Simulation summary

formula & space group & case & method & remark & defect formation energy [eV] \\
\hline
TiMoS2Se2 & Pm & point defect V(S)× (site 2 of 4), supercell size: 24 atoms, reference: pure elements & HSE06 hybrid DFT & doubtful: it includes the strain energy of another functional's geometry & 3.6 \\
InGa3N2As2 & Cmm2 & neutral Ga vacancy (site 1 of 2), 32-atom cell, from the pure elements & PET-OMat-S (machine-learned potential) & - & 1.6 \\